Calculated properties

Q: What does DFT (PBEsol) give for monoclinic FeCo4 in C2/m, monoclinic (+3% uniaxial strain along [100])?
A: The lattice constant a is 8.386 Å, the lattice constant b is 2.462 Å, the lattice constant c is 6.051 Å, the density is 9.035 g/cm³, the mean distance to the nearest neighbour is 2.426 Å and the shortest distance from Fe to its first shell of neighbours is 2.462 Å.